Simulation summary

formula	symmetry	functional	result
monoclinic Na4I3Br	#13	r²SCAN+rVV10	mean Bader basin volume V_Bader of Na 10.0 Å³; mean Bader basin volume V_Bader of I 54.0 Å³; mean Bader basin volume V_Bader of Br 45.6 Å³
tetragonal Sc2Pd9In	#123	r²SCAN	mean Bader basin volume V_Bader of Sc 9.9 Å³; mean Bader basin volume V_Bader of Pd 17.2 Å³; mean Bader basin volume V_Bader of In 14.7 Å³
cubic MgHfPdZn	#216	r²SCAN	mean Bader basin volume V_Bader of Mg 5.6 Å³; mean Bader basin volume V_Bader of Hf 15.3 Å³; mean Bader basin volume V_Bader of Pd 26.5 Å³; mean Bader basin volume V_Bader of Zn 20.4 Å³
orthorhombic Cr2MnZnN	#38	r²SCAN	mean Bader basin volume V_Bader of Cr 11.8 Å³; mean Bader basin volume V_Bader of Mn 11.8 Å³; mean Bader basin volume V_Bader of Zn 17.4 Å³; mean Bader basin volume V_Bader of N 9.8 Å³
tetragonal NbNi9Sn2	#123	r²SCAN	mean Bader basin volume V_Bader of Nb 12.1 Å³; mean Bader basin volume V_Bader of Ni 11.8 Å³; mean Bader basin volume V_Bader of Sn 14.9 Å³
triclinic La6ReCl10	#1	r²SCAN+rVV10	mean Bader basin volume V_Bader of La 23.3 Å³; mean Bader basin volume V_Bader of Re 35.7 Å³; mean Bader basin volume V_Bader of Cl 31.8 Å³
orthorhombic La4CoInBi	#63	r²SCAN	mean Bader basin volume V_Bader of La 26.6 Å³; mean Bader basin volume V_Bader of Co 20.6 Å³; mean Bader basin volume V_Bader of In 48.4 Å³; mean Bader basin volume V_Bader of Bi 49.8 Å³
tetragonal Sr2PdPt4Si3	#115	r²SCAN	mean Bader basin volume V_Bader of Sr 16.8 Å³; mean Bader basin volume V_Bader of Pd 18.1 Å³; mean Bader basin volume V_Bader of Pt 24.1 Å³; mean Bader basin volume V_Bader of Si 13.2 Å³